Q: What does rev-vdW-DF2 give for MoO(acac)2(OH) adsorbed on Mo(110) (acac: acetylacetonate) (remark: some starts fell apart, so it may be short-lived)?
A: The nearest-neighbour distance from adsorbate Mo to surface Mo is 2.64 angstrom, the nearest surface Mo distance from adsorbate C is 2.26 angstrom, the nearest surface Mo distance from adsorbate H is 2.08 angstrom, the nearest surface Mo distance from adsorbate O is 1.98 angstrom, the internal C-H bond length of the adsorbate is 1.15 angstrom and the r<sub>max</sub>(C–C), adsorbate-internal bonds is 1.51 angstrom.

Task: estimate the rev-vdW-DF2 result for MoO2Br adsorbed on Mo/N-terminated β-Mo2N(001).
Answer: nearest-neighbour distance from adsorbate Mo to surface Mo 2.73 angstrom, nearest surface Mo distance from adsorbate Br 2.70 angstrom, nearest surface Mo distance from adsorbate O 2.00 angstrom, internal Mo-Br bond length of the adsorbate 2.57 angstrom and r<sub>max</sub>(Mo–O), adsorbate-internal bonds 1.83 angstrom